Computed values

Formula, Symmetry, Case, Functional, Remark, Result
zinc-blende BP, -, "Ca incorporated on the B sublattice (CaB), using elemental reference phases for the atomic chemical potentials", rev-vdW-DF2 with HSE06 band edges, not converged with the cell's size; not checked against measurements, formation energy with the Fermi level at midgap 5.32 eV; stable charge state q at midgap EF 0.00 e
NF₃ on the clean wurtzite ZnO(10-10) surface, -, molecularly adsorbed at 0.75 per nm², rev-vdW-DF2//r²SCAN+rVV10, "not checked against measurements; at best metastable, as a reacted form is lower in r2SCAN+rVV10", adsorption energy E_ads (negative = exothermic) -0.26 eV
amorphous indium-gallium oxide (1:2 In:Ga), -, "Ga atom (bonded to 4 O; 3.83 Å from the defect) at an O vacancy (charge 0; the missing O was bonded to 1 In and 2 Ga; nearest metals In at 1.6 Å, Ga at 1.7 Å, Ga at 2.4 Å, Ga at 3.2 Å and Ga at 3.7 Å)", LAK on r²SCAN geometries, such values missed their lab check; a learned potential made the glass, quadrupole interaction constant C_Q of the ⁷¹Ga nucleus -10.2 MHz
Au, Fm-3m, La on Au's site at the coherent twin boundary on (111), r²SCAN (VASP), this method missed its lab check, "change in fault energy per 1% of sites, estimated for a dilute random solid solution -1.1 mJ/m²"
pristine (110) surface of rutile GeO₂, -, "ordered monolayer of the phosphonic acid C8H19O3P (R-PO(OH)2 → RPO3H* + H*, R = octyl, H* on a surface anion), coverage 4.2 molecules nm⁻², 3 per surface cell", r²SCAN+rVV10 on rev-vdW-DF2 geometries, "not checked against measurements; sensitive to the slab's thickness; not every molecule is bonded to the surface; a proton has passed between the heads, so the equation gives their average form", monolayer formation energy per molecule from the uncoated substrate and the vapor (negative values favorable) -3.30 eV
glassy InGaZnO₄, -, "O atom (bonded to 2 In and 1 Zn; 2.73 Å from the defect) at an O vacancy holding one H (charge -1; as H on metal; the missing O was bonded to 1 Ga and 3 Zn; nearest metals Zn at 1.6 Å, Zn at 1.8 Å, Ga at 1.9 Å, Zn at 2.0 Å and In at 3.4 Å)", r2SCAN, "such values missed their lab check; a learned potential made the glass; metals trap two of the electrons, and in HSE06 such forms are almost never as stable as charge +1", C_Q(¹⁷O) 5.10 MHz; electric-field-gradient (EFG) asymmetry η 0.50
the reaction SiH(CH3)3* → Si(CH3)3* + H* on Ir(111) precovered with 7.8 Cl per nm², -, 1.03 nm² cell, optB88-vdW//rev-vdW-DF2, the same calculation in rev-vdW-DF2 missed its lab check on clean surfaces' barriers; the search may have missed a lower arrangement of the layer; any barrier to entering the layer is left out, "apparent activation barrier, referenced to the gas-phase reactant -0.03 eV"
the aqueous oxidation of the Si-As bond of SiH2(OH)-AsH2 (a cluster model of arsenic-doped silicon) by H2SO5, -, "3 further explicit waters, etchant at 1 mol/L, its parts already together, multistep oxidation", PBE0-D3(BJ)/SMD//B3LYP-D4, this method missed its lab check, "G_rel of the reactant complex (RC) at 25 °C, with the infinitely separated reactants set to zero 9.8 kJ/mol; ΔG(TS1) relative to the separated reactants, As-O bond forming and O-O bond breaking, 25 °C 63.3 kJ/mol; Gibbs energy of the intermediate relative to the separated reactants (with the bond whole after the oxidant has split, 25 °C) -272.6 kJ/mol; ΔG of TS2 relative to the separated reactants (Si–O formation and Si–As cleavage, 25 °C) -257.1 kJ/mol; ΔGPC relative to isolated reactants (T = 25 °C) -369.2 kJ/mol"
4H-SiC(11-20) with an adlayer of H, -, "neutral P atom on C's site, periodic cell with a 1.07 nm² cross section", HSE06-D3(BJ)//r²SCAN+rVV10, "its k-points omit Γ, so the gap may be too wide", "calculated band gap of the slab model, surface states included, with P in the surface atomic layer 1.55 eV; energy of the highest occupied slab level, P in the top atomic layer, vacuum-referenced -4.01 eV; lowest unoccupied state of the slab with P in the first atomic layer, relative to E_vac -2.47 eV; calculated gap between the slab's highest occupied and lowest unoccupied levels, surface states included, P in atomic layer 2 1.47 eV; E_HOMO − E_vac of the slab with P in the second atomic layer -3.70 eV; slab LUMO energy with P in the second atomic layer, vacuum-referenced -2.23 eV"
amorphous In-Ga oxide (In:Ga = 3:1), -, "O atom (bonded to 2 Ga at 1.81 to 1.85 Å), defect-free, quenched sample 6", LAK on r²SCAN geometries, such values missed their lab check; a learned potential made the glass, C_Q(¹⁷O) -3.87 MHz
monoclinic HfO₂, -, "Sn–H defect pair (Sn_{Hf}–Hᵢ), total magnetic moment 0 μB for q = +1 and 1 μB for q = 0", HSE06, one charge is never the lowest (negative U), configuration coordinate displacement ΔQ for the +1/0 transition 2.06 amu^½ Å; largest atomic displacement between the +1 and 0 charge states 0.17 Å
α-cristobalite SiO2(101) with 4.9 single silanols per nm², -, "C atom (in C4H12NO3Si; bonded to H, N, O and C) of the adsorbed product of the step O-SiH2(NEt2)* + O3 → O-SiH2(NEtCHMe-OOOH)* (earlier: SiH2(NEt2)2 binds at O-H and loses NEt2 as HNEt2), coverage 0.61 per nm²", HSE06 ΔSCF on r²SCAN+rVV10 geometries, not checked against measurements; the product may have lower forms, "ΔBE C 1s vs. C bonded to 2 H, N and C in SiH2(NEt2)2(g) 2.02 eV"
otherwise H-passivated Si(001)-(2×1) surface, -, "band of the Si-Cl stretch of Cl bonded to Si (one mode per cell) at the reacting site before the step Cl* + H* → HCl(g) (with one atom from each of two neighbouring top atoms that aren't dimerised (SiH-Cl and SiH-H); each site atom also has an outer H), lateral cell size 2.4 nm²", PBEsol, -, mean bond distance of the stretching bonds 2.078 Å
Ta₂N, "P-3m1, #164", "randomly placed Ru atoms on Ta sites, defect-to-lattice-site ratio 3.0:100, corresponding to 5% of the tantalum positions", LDA on PBEsol geometries, -, Fermi-level DOS per atom 0.41 states/(eV atom)
MgZn₃Se₄, "P-43m, #215", "Ag incorporated on the Zn sublattice (AgZn), ordered alloy", r2SCAN, this charge state isn't settled, Ag–Se nearest-neighbour bond length for charge +1 2.57 Å; displacement of Ag from the lattice site in charge state +1 0.05 Å
bare α-Al2O3(0001), -, "surface Al atom (bonded to 3 O, and to N of the adsorbate; 0.3 Å above the adsorbate-free surface's top heavy atom) beside intact adsorbed HNEtMe, coverage 0.73 per nm²", r²SCAN ΔSCF on r²SCAN+rVV10 geometries, -, Al 2p3/2 binding energy shift relative to the substrate peak -0.49 eV; initial-state part of BE(Al 2p3/2) − BE(substrate Al 2p3/2) -0.82 eV; final-state term of ΔEB(Al 2p3/2) relative to the substrate peak 0.33 eV
an O vacancy with added NH near the interface of SiO2 on Si(001) (model 2), -, 5.2 Å into the amorphous SiO2 from interface 1, r2SCAN, one site in one model; shallow levels aren't counted, Fermi-level-independent charge state within the band gap of Si 0.00 e
RhCl(CO)₂ on NH-precovered Rh(211) (7.5 NH/nm²), -, simulation cell of 1.07 nm² in the surface plane, optB88-vdW//rev-vdW-DF2, "the same calculation in rev-vdW-DF2 missed its lab check on clean surfaces; the layer rearranges into a higher form than its reference, and a lower one may exist; an adsorbed state may be short-lived; it may split as it lands", change in adsorption energy relative to the clean surface (positive = weaker binding) 1.18 eV
"Hf₀.₅Zr₀.₅O₂:(Zn,W) in the polar Pca2₁ phase, on 6.25% and 6.25% of cation sites respectively", -, "zero pressure, one Hf₁₄Zr₁₄Zn₂W₂O₆₄ SQS", PBEsol, not checked against measurements, a 5.236 Å; b lattice parameter 5.014 Å; c 5.047 Å
Ru, "P6₃/mmc, #194", "cleavage through a sheet of Co on Ru sites in the (0001) plane, Co areal density 15.79 nm⁻², i.e. 1 per 2D primitive cell, uncharged cell, interlayer spacing 2.13 Å at the cut", r2SCAN, -, unrelaxed separation energy at an opening displacement of 0.25 Å 0.368 J/m2; unrelaxed separation energy at an opening displacement of 0.45 Å 0.938 J/m2; unrelaxed separation energy at an opening displacement of 0.65 Å 1.583 J/m2; unrelaxed separation energy at an opening displacement of 0.9 Å 2.367 J/m2; unrelaxed separation energy at an opening displacement of 1.4 Å 3.527 J/m2; unrelaxed separation energy at an opening displacement of 2.2 Å 4.378 J/m2
reaction Hf(MeCp)2N* + H* → Hf(MeCp)N* + MeCpH* on Hf/N-terminated HfN(100), -, MeCpH: 1-methylcyclopentadiene, rev-vdW-DF2, "this method puts whole depositions too far uphill; an adsorbate's ring lies on the surface, and has nearly left its metal", reaction energy with each species adsorbed separately 0.79 eV
Mo, Im-3m, "randomly placed Ti atoms on Mo sites, 25.0 per 100 lattice sites, atoms at rest, averaged over directions", PBEsol + Kubo-Greenwood, -, electrical resistivity in the T → 0 limit 20.7 μΩ-cm; ratio of residual resistivity ρ0 to defect content 0.83 μΩ cm per % of sites
baddeleyite (ZrO₂), -, "Nb incorporated on the Zr sublattice (NbZr), charge 0, spin 1/2, about C1 symmetry, nucleus: Zr with 7 O at 2.04 to 2.28 Å, 3.32 Å from the atom with the most spin", PBEsol on HSE06 geometries, hardly checked against measurements for such a metal; the isotropic part is numerically unsure by about 3 MHz; the isotropic part lacks core polarization, ⁹¹Zr Fermi contact term A_iso -3.35 MHz
amorphous gallium-zinc oxide (1:5 Ga:Zn), -, "O atom (bonded to 1 Ga and 3 Zn; to 1 Ga and 2 Zn without the defect; 2.94 Å from the defect) at an O vacancy holding two H (charge 0; as two H on metals; the missing O was bonded to 1 Ga and 3 Zn; nearest metals Ga at 1.8 Å, Zn at 2.0 Å, Zn at 2.7 Å, Zn at 2.8 Å and Zn at 3.1 Å)", r2SCAN, not checked against measurements; a learned potential made the glass; with the core hole its sign may differ, initial-state O 1s core-level binding energy shift relative to the O average in the defect-free film 0.06 eV; initial-state O 1s core-level binding energy shift relative to the same atom in the defect-free structure 0.29 eV
HfZrO₄, "Pc, #7", "Si–Si defect pair (SiHf–SiHf), polar orthorhombic phase, Hf and Zr in alternate (001) planes, charge -1, spin 1/2, about C1 symmetry, nucleus: Hf with 7 O at 2.04 to 2.33 Å, 3.53 Å from the atom with the most spin", DD-PBE0 on HSE06 geometries, this charge is never the stable one, net spin within the atom's Voronoi cell 0.008 electrons
Cl diffusion along the coincidence interface of Mo(110) with Si-terminated 3C-SiC(111), -, "domain-matched at 6:5 surface unit cells, 19.5° twist, SiC carrying strains of 2.3% and 0.2%", PBEsol, the same calculation in r2SCAN missed its lab check; an idealized interface; may depend on the cell's width, activation energy for migration of the Cl–vacancy pair on Mo sites along [1-12] 3.15 eV
amorphous gallium-zinc oxide (1:2 Ga:Zn), -, "Zn atom (bonded to 4 O; 3.79 Å from the defect) at an O vacancy holding two H (charge 0; as two H on metals; the missing O was bonded to 2 Ga and 1 Zn; nearest metals Zn at 1.7 Å, Ga at 2.3 Å, Ga at 2.3 Å, Zn at 3.4 Å and Ga at 3.4 Å)", HSE06 on r²SCAN geometries, such values missed their lab check; a learned potential made the glass, ⁶⁷Zn C_Q 32.5 MHz
β-Si3N4, P63/m, "Nb on Si's site, charge -1, spin 1, about Cs symmetry, nucleus: Nb with 5 N at 1.96 to 2.60 Å, part of the defect and with the most spin", PBEsol on HSE06 geometries, "transition-metal guests' couplings missed their lab check; much of the isotropic part may be the PAW potential's error; the PAW potential put a test molecule's isotropic part far off; the orbital term is left out, and may be large", A_iso(⁹³Nb) -100 MHz
substitutional P on the Si site with added H near the Si₄O₅N₂/Si(001) interface, -, "3.5 Å deep in Si, measured from interface 1", r2SCAN, one site in one model; its depth differs with its charge; the same calculation in HSE06 missed its lab check, Fermi energy relative to the Si VBM at which charge states +2 and 0 are equally stable 0.08 eV
"surface reaction SiCl₂F₂_ads → SiClF₂_ads + Cl_ads on Ti₅Si₃(0001), Si/Ti termination", -, -, RPBE//rev-vdW-DF2, not checked against measurements; the program warned about an electronic state, reaction energy with each species adsorbed separately -1.73 eV
tin cluster (n = 2) on a bare GaAs(110) substrate, -, "putative global minimum, unreacted with the surface", r²SCAN+rVV10, this method missed its lab check, "binding energy per atom relative to isolated adatoms (positive = bound) 0.21 eV; E_detach (one atom to an isolated adatom) 0.42 eV; per-atom atomisation energy of the adsorbed cluster into gas-phase atoms, leaving the clean slab 2.87 eV"
Nb₄N₃, "I4/mmm, #139", "Na diffusing by the vacancy mechanism, at a Nb lattice site with a paired Nb vacancy, rich limits bounded by the pure elements or by spontaneously forming vacancies, no competing compounds included", PBEsol on r²SCAN geometries, the same calculation in r2SCAN missed its lab check; diffusion in real samples may be far faster, "activation energy of diffusion with equilibrium vacancies, Nb-rich 5.74 eV; activation energy of diffusion with equilibrium vacancies, N-rich 3.70 eV"